First-principles data

| Crystal | Symmetry | Method | Result |
|---|---|---|---|
| BiNb$_3$O$_9$ | P2$_1$/m, monoclinic | r2SCAN | elastic stiffness C44 48.8 GPa; elastic stiffness C55 99.3 GPa; elastic stiffness C66 70.9 GPa; elastic stiffness C15 2.4 GPa; elastic stiffness C25 18.5 GPa; elastic stiffness C35 5.8 GPa |
| SrAgSi2 | Cmcm | r2SCAN | elastic stiffness C11 113 GPa; elastic stiffness C12 41.3 GPa; elastic stiffness C13 32.0 GPa; elastic stiffness C22 154 GPa; elastic stiffness C23 48.7 GPa; elastic stiffness C33 126 GPa |